{"formula": "Ce2Rb3Se6Y", "sg": "C2/m", "xc": "r2SCAN+rVV10 shifted to the HSE06 gap", "refractive index at 589 nm (perpendicular to the ab plane)": 2.05, "refractive index at 589 nm (along b)": 2.15, "refractive index at 589 nm (along a)": 2.15}
{"formula": "ZnBrCl", "sg": "Cmc21", "xc": "r2SCAN+rVV10 shifted to the HSE06 gap", "refractive index at 589 nm (along a)": 1.87, "refractive index at 589 nm (along b)": 1.84, "refractive index at 589 nm (along c)": 1.81}
{"formula": "Cd2Cl7Cs2Tl", "sg": "I4/mmm", "xc": "r2SCAN+rVV10 shifted to the HSE06 gap", "refractive index at 589 nm (across c)": 1.83, "refractive index at 589 nm (along c)": 1.84}
{"formula": "Ca2CrO7P", "sg": "Cm", "xc": "r2SCAN+U shifted to the HSE06 gap", "refractive index at 589 nm (at 33° from a)": 1.78, "refractive index at 589 nm (along b)": 1.85, "refractive index at 589 nm (at 45° from c)": 1.86}
{"formula": "AgAsF6", "sg": "R-3", "xc": "r2SCAN shifted to the HSE06 gap", "refractive index at 589 nm (across c)": 1.49, "refractive index at 589 nm (along c)": 1.50}
{"formula": "CuMg30CrO32", "sg": "P4/mmm", "xc": "r2SCAN+U shifted to the HSE06 gap", "refractive index at 589 nm (across c)": 1.70, "refractive index at 589 nm (along c)": 1.81}
{"formula": "C12H11CuIN3O", "sg": "P-1", "xc": "r2SCAN+rVV10 shifted to the HSE06 gap", "refractive index at 589 nm (at 36° from a)": 1.86, "refractive index at 589 nm (at 35° from c)": 1.96, "refractive index at 589 nm (at 16° from b)": 2.03}
{"formula": "BaMgO8Si2Sr2", "sg": "P-3m1", "xc": "r2SCAN shifted to the HSE06 gap", "refractive index at 589 nm (across c)": 1.75, "refractive index at 589 nm (along c)": 1.79}
{"formula": "AtBa8P5", "sg": "I-4", "xc": "r2SCAN+rVV10 shifted to the HSE06 gap", "refractive index at 589 nm (across c)": 3.58, "refractive index at 589 nm (along c)": 3.54}
{"formula": "I4KLa", "sg": "P2/m", "xc": "r2SCAN+rVV10 shifted to the HSE06 gap", "refractive index at 589 nm (at 53° from c)": 1.95, "refractive index at 589 nm (along b)": 2.00, "refractive index at 589 nm (at 32° from a)": 2.06}
{"formula": "Mn2O11Si4", "sg": "P-1", "xc": "r2SCAN+U shifted to the HSE06 gap", "refractive index at 589 nm (at 24° from b)": 1.65, "refractive index at 589 nm (at 45° from a)": 1.81, "refractive index at 589 nm (at 10° from c)": 1.87}
{"formula": "K2PaRbS4", "sg": "P2/m", "xc": "r2SCAN+rVV10 shifted to the HSE06 gap", "refractive index at 589 nm (at 54° from a)": 2.03, "refractive index at 589 nm (along b)": 2.21, "refractive index at 589 nm (at 34° from c)": 2.27}
{"formula": "Br6RbTlU", "sg": "P-31c", "xc": "r2SCAN+U shifted to the HSE06 gap", "refractive index at 589 nm (across c)": 1.81, "refractive index at 589 nm (along c)": 1.76}
{"formula": "melilite-type Ba2FeGe2O7", "xc": "r2SCAN+U shifted to the HSE06 gap", "refractive index at 589 nm (across c)": 1.80, "refractive index at 589 nm (along c)": 1.83}
{"formula": "Al7N8Sc", "sg": "Cm", "xc": "r2SCAN shifted to the HSE06 gap", "refractive index at 589 nm (perpendicular to the ab plane)": 2.10, "refractive index at 589 nm (along b)": 2.10, "refractive index at 589 nm (along a)": 2.13}
{"formula": "CoO5Rb6Zn", "sg": "Cm", "xc": "r2SCAN+U shifted to the HSE06 gap", "refractive index at 589 nm (at 35° from c)": 1.79, "refractive index at 589 nm (along b)": 1.84, "refractive index at 589 nm (at 39° from a)": 1.87}
{"formula": "CoGaO6Te", "sg": "C2/c", "xc": "r2SCAN+U shifted to the HSE06 gap", "refractive index at 589 nm (along b)": 2.47, "refractive index at 589 nm (at 32° from a)": 2.49, "refractive index at 589 nm (at 33° from c)": 2.60}
{"formula": "RbPCl6", "sg": "C2/c", "xc": "r2SCAN+rVV10 shifted to the HSE06 gap", "refractive index at 589 nm (along b)": 1.87, "refractive index at 589 nm (at 17° from c)": 1.87, "refractive index at 589 nm (at 29° from a)": 1.89}
{"formula": "C10H13ClN6O3", "sg": "P-1", "xc": "r2SCAN+rVV10 shifted to the HSE06 gap", "refractive index at 589 nm (nearly perpendicular to the bc plane)": 1.63, "refractive index at 589 nm (at 48° from c)": 1.74, "refractive index at 589 nm (at 30° from b)": 1.89}
{"formula": "CaAu2F8", "sg": "P4/mcc", "xc": "r2SCAN shifted to the HSE06 gap", "refractive index at 589 nm (across c)": 1.59, "refractive index at 589 nm (along c)": 1.68}
{"formula": "C9H10HoN3O9", "sg": "P-1", "xc": "r2SCAN+rVV10 shifted to the HSE06 gap", "refractive index at 589 nm (at 45° from a)": 1.55, "refractive index at 589 nm (at 16° from c)": 1.84, "refractive index at 589 nm (at 56° from b)": 1.95}
{"formula": "CmI3", "sg": "R-3", "xc": "r2SCAN+rVV10 shifted to the HSE06 gap", "refractive index at 589 nm (across c)": 2.13, "refractive index at 589 nm (along c)": 2.09}
{"formula": "GeSc2Te4", "sg": "C2/m", "xc": "r2SCAN+rVV10 shifted to the HSE06 gap", "refractive index at 589 nm (perpendicular to the ab plane)": 4.51, "refractive index at 589 nm (along a)": 5.50, "refractive index at 589 nm (along b)": 5.75}
{"formula": "phenanthrene (C14H10)", "xc": "r2SCAN+rVV10 shifted to the HSE06 gap", "refractive index at 589 nm (at 14° from a)": 1.69, "refractive index at 589 nm (along b)": 1.99, "refractive index at 589 nm (at 21° from c)": 2.41}
{"formula": "Br4Cl3SeTa3", "sg": "P3m1", "xc": "r2SCAN+rVV10 shifted to the HSE06 gap", "refractive index at 589 nm (across c)": 2.23, "refractive index at 589 nm (along c)": 2.46}
{"formula": "double perovskite La2MnO6Ti", "xc": "r2SCAN+U shifted to the HSE06 gap", "refractive index at 589 nm (at 46° from c)": 2.24, "refractive index at 589 nm (along b)": 2.26, "refractive index at 589 nm (at 11° from a)": 2.26}
{"formula": "RbS2", "sg": "I-42d", "xc": "r2SCAN+rVV10 shifted to the HSE06 gap", "refractive index at 589 nm (across c)": 2.08, "refractive index at 589 nm (along c)": 1.86}
{"formula": "F5O7V4", "sg": "P1", "xc": "r2SCAN+U shifted to the HSE06 gap", "refractive index at 589 nm (at 45° from b)": 2.19, "refractive index at 589 nm (at 27° from a)": 2.25, "refractive index at 589 nm (at 57° from c)": 2.48}
{"formula": "MgNa4Ni4O10", "sg": "P1", "xc": "r2SCAN+U shifted to the HSE06 gap", "refractive index at 589 nm (at 30° from b)": 2.26, "refractive index at 589 nm (at 9° from a)": 2.83, "refractive index at 589 nm (at 47° from c)": 3.03}
{"formula": "La2Cr3O12", "sg": "Fddd", "xc": "r2SCAN shifted to the HSE06 gap", "refractive index at 589 nm (along a)": 2.21, "refractive index at 589 nm (along b)": 2.10, "refractive index at 589 nm (along c)": 2.09}
{"formula": "H4N2O3W", "sg": "P3221", "xc": "r2SCAN+U+rVV10 shifted to the HSE06 gap", "refractive index at 589 nm (across c)": 1.99, "refractive index at 589 nm (along c)": 2.03}
{"formula": "BaBi2Se4", "sg": "Cmcm", "xc": "r2SCAN+rVV10 shifted to the HSE06 gap", "refractive index at 589 nm (along a)": 5.00, "refractive index at 589 nm (along b)": 4.38, "refractive index at 589 nm (along c)": 4.11}